Task: estimate the MS1 result for a Ge-on-Sb substitution (Ge_Sb) (site 2 of 5) in BiSb₅S₂Te₇ in P1 (1 in 10) (remark: doubtful: it includes the strain energy of another functional's geometry).
Answer: substitution energy 0.35 eV

Task: estimate the r2SCAN+SOC result for an As-on-Se substitution (As_Se) in Zn₇S₄Se₃ in R3 (1 in 6).
Answer: substitution energy 2.42 eV

Q: What does MS0 give for Rh substituting for Ru in NaLa2RuO6 in P21/c (1 in 4) (remark: not the ground state; doubtful: it includes the strain energy of another functional's geometry)?
A: The substitution energy is 1.48 eV.

Q: What does BEEF-vdW give for a S-on-As substitution (S_As) in BaCu₄As₂ in R-3m (1 in 8) (remark: doubtful: it includes the strain energy of another functional's geometry)?
A: The substitution energy is -0.29 eV.